{"compound": "sulvanite Cu3TaTe4", "method": "DFT (PBE)", "high-frequency dielectric constant ε∞": 9.01, "lowest Γ-point optical vibrational wavenumber [cm⁻¹]": 61, "highest zone-centre phonon wavenumber with the longitudinal-optical (LO) correction [cm⁻¹]": 218}
{"compound": "hexagonal LuNbN2", "space_group": "No. 194", "method": "r2SCAN meta-GGA", "high-frequency dielectric constant ε∞": 18.88, "lowest Γ-point optical vibrational wavenumber [cm⁻¹]": 86, "highest zone-centre phonon wavenumber with the longitudinal-optical (LO) correction [cm⁻¹]": 673}
{"compound": "orthorhombic PON", "space_group": "No. 33", "method": "HSE06 hybrid DFT", "high-frequency dielectric constant ε∞": 2.62, "lowest Γ-point optical vibrational wavenumber [cm⁻¹]": 93, "highest zone-centre phonon wavenumber with the longitudinal-optical (LO) correction [cm⁻¹]": 1519}
{"compound": "hexagonal Li4(BH4)Cl3", "space_group": "No. 185", "method": "r2SCAN meta-GGA", "high-frequency dielectric constant ε∞": 2.42, "lowest Γ-point optical vibrational wavenumber [cm⁻¹]": 23, "highest zone-centre phonon wavenumber with the longitudinal-optical (LO) correction [cm⁻¹]": 2493}
{"compound": "hexagonal NaCaBO3", "space_group": "No. 176", "method": "r2SCAN meta-GGA", "high-frequency dielectric constant ε∞": 2.65, "lowest Γ-point optical vibrational wavenumber [cm⁻¹]": 87, "highest zone-centre phonon wavenumber with the longitudinal-optical (LO) correction [cm⁻¹]": 1359}
{"compound": "monoclinic LiYO2", "space_group": "P21/c", "method": "HSE06 hybrid DFT", "high-frequency dielectric constant ε∞": 3.27, "lowest Γ-point optical vibrational wavenumber [cm⁻¹]": 124, "highest zone-centre phonon wavenumber with the longitudinal-optical (LO) correction [cm⁻¹]": 725}
{"compound": "KSc(SO4)2", "space_group": "C2/m", "method": "r2SCAN meta-GGA", "high-frequency dielectric constant ε∞": 2.50, "wavenumber of the softest optical phonon [cm⁻¹]": 62, "highest zone-centre phonon wavenumber with the longitudinal-optical (LO) correction [cm⁻¹]": 1295, "maximum refractive index n over all polarization directions": 1.60, "maximum principal value of the scandium Born effective charge tensor [e]": 4.50}
{"compound": "triclinic Na2Li4Br3Cl3", "space_group": "No. 1", "method": "r2SCAN meta-GGA", "high-frequency dielectric constant ε∞": 2.43, "lowest Γ-point optical vibrational wavenumber [cm⁻¹]": 54, "highest zone-centre phonon wavenumber with the longitudinal-optical (LO) correction [cm⁻¹]": 409, "mean infrared-active phonon frequency [cm⁻¹]": 142}